calcium-ferrite-type NaCr₂O₄
functional: r2SCAN+U+rVV10
atomic volume: 9.7 A^3/atom

CsCu3O4 [P4/mmm]
functional: r2SCAN+rVV10
atomic volume: 17.5 A^3/atom

trigonal Cu₂MgSe₂ [#164]
functional: HSEsol
atomic volume: 17.4 A^3/atom

orthorhombic AcCdInO₄ [#58]
functional: r2SCAN meta-GGA
atomic volume: 15.6 A^3/atom